First-principles data

* BaAl2O4 [P6322], +3.6% shear strain between [1-100] and [0001]: HSE06+BSE refractive index at λ = 589 nm from the Bethe–Salpeter equation 1.790 [experimental value: unstrained BaAl2O4 (P63): refractive index 1.683 (at 589 nm)]
* CaZn2AlSi [Imm2, no. 44]: DFT-LDA near-Fermi-level density of states (DOS, window half-width ≈ 0.2 eV) 0.190 states/eV per atom